DFT results

| formula | system | method | remark | electrostatic potential step (vacuum above minus below) [V] |
|---|---|---|---|---|
| heterobilayer of monolayer H-MoTe2 over a polar monolayer of CuBiP2S6 | √3×√3 on 1×1 cells, rotated by 30°, the polar layer strained to fit, the polar layer's dipole away from H-MoTe2, which lies on its side without the Cu | HSE06-D3(BJ) on r2SCAN+rVV10 geometries | not checked against measurements | -0.290 |
| 1L-ZrS2 on polar 1L-Ga2Se3 (α-In2Se3 type) | 1×1 ZrS2 on the tetrahedral side of a 1×1 polar layer strained to match, P toward ZrS2 | optB86b-vdW | not checked against measurements; rough, as the gap is nearly or fully closed | 0.347 |